First-principles data

When WMo₂S₄Se₂ in P3m1 (+0.75% axial strain in the [11̄00] direction) is calculated with PBE0@PBE, the calculated smallest direct gap is 2.267 eV.
We ran GGA-PBEsol on ZrWC₂ in P4/mmm (with the lattice vectors of ZrTaC₂) and found that its C13 is 97.37 GPa, its C33 is 575.8 GPa, its C44 is 166.5 GPa, its Poisson's ratio (Hill) is 0.213, its isotropic aggregate VP is 6.903 km/s and its shear sound speed (polycrystalline) is 4.170 km/s.
When BaSrCuO3 in Imm2 (-2.25% biaxial strain in the (001) plane) is calculated with SevenNet-l3i5 (machine-learned potential), the cell volume per atom is 16 Å³/atom.
When In₃GaP₃Bi in Pmm2 is calculated with PET-MAD-S 1.6 (machine-learned potential), the cell volume per atom is 27 Å³/atom.
When AgBi2Sb2 in P-3m1 (at 2 GPa) is calculated with GGA-PBEsol, the calculated E_gap is 0.0 eV.
When orthorhombic Ni₃Sb is calculated with GGA-PBE, the longest center-to-vertex distance in the Ni coordination polyhedron is 2.701 Å.
When SnPb in Fm3̄m is calculated with GGA-PBE (remark: doubtful), the Fermi-surface average of vF is 14.30 10⁵ m/s.
We ran PBE0 on Ag₂VNbO₆ in R3 and found that its calculated E_gap is 3.6 eV.
We ran LDA on V₃Co₂NiSi₃ in P3m1 and found that its total magnetic moment per atom is 0.0 μ_B/atom.
When SnGe₃ in P6̄m2 is calculated with r²SCAN+D3(BJ) (remark: doubtful: it includes the strain energy of another functional's geometry), the formation enthalpy is 0.1 eV atom⁻¹.
We ran r²SCAN on ThRu₃Si₂ in P6/mmm (+2% (112̄0) biaxial strain) and found that its unit cell dimension a is 5.706 Å, its unit-cell edge length c is 3.631 Å, its ρ is 9.768 g/cm^3, its mean distance to the closest neighbouring atom is 2.571 Å, its shortest center-to-vertex distance in the Th coordination polyhedron is 3.240 Å and its longest center-to-vertex distance in the Th coordination polyhedron is 3.631 Å.
We ran GW (G₀W₀@PBE) on SnPtS₄ in P2/m (-2% (100) biaxial strain) and found that its calculated E_gap is 1.8 eV.
We ran GGA-PBE on SnGeTe₂ in Cm and found that its formation enthalpy is -0.2 eV atom⁻¹.
We ran GGA-PBEsol on GeSi₃ in P3m1 and found that its calculated E_gap is 0.3 eV.
We ran GW (G₀W₀@PBEsol) on ScAlN2 in P3m1 and found that its calculated E_gap is 4.3 eV.
When 1T-hafnium(IV) sulfide (+1.6% biaxial strain in (0001), no Poisson relaxation) is calculated with PW91, the calculated smallest direct gap is 1.762 eV.
We ran GGA-PBE on Pb₄SSe₃ in P4/mmm (-3% axial strain in the [001] direction) (remark: without LO-TO splitting) and found that its highest-frequency Γ mode without LO–TO splitting is 196 cm⁻¹.
We ran GGA-PBE on Nb₃MoN₄ in Pm3̄m and found that its cell volume per atom is 11 Å³/atom.
We ran PW91 on ZrPtGeSi in Pm and found that its calculated E_gap is 0.0 eV.
When GaAl₂BN₄ in P1 is calculated with mBJ (remark: doubtful: the cells may differ in a second way, such as a distortion that only some of them made, so their differences needn't come from the stated change), the calculated E_gap is 3.2 eV.
We ran HSE06@PBE on Ag₂TaNbO₆ in R3̄ and found that its calculated smallest direct gap is 3.554 eV.
When cubic perovskite strontium zirconium trioxide is calculated with LDA, the calculated E_gap is 3.2 eV.
We ran GGA-PBE on Ge₁₁Si in Cm and found that its formation enthalpy is 0.0 eV atom⁻¹.
When SnGe in C2/m (+4.5% (010) biaxial strain) is calculated with LDA (remark: doubtful), the Fermi-surface average of vF is 9.571 10⁵ m/s.